Computed values

r²SCAN predicts that BaScCuSe$_{3}$ in Cmcm, orthorhombic (-3% uniaxial strain along [100]) has a maximum distance from Sc to its first-shell neighbors of 2.744 angstrom and an average Poisson strain of 0.750 %. r²SCAN gives Y5ScNi2Zn4 in C2/m (+1% biaxial strain in the (001) plane) a maximum distance from Sc to its first-shell neighbors of 3.501 angstrom and a relative change in the (001) interplanar spacing of -0.698 %.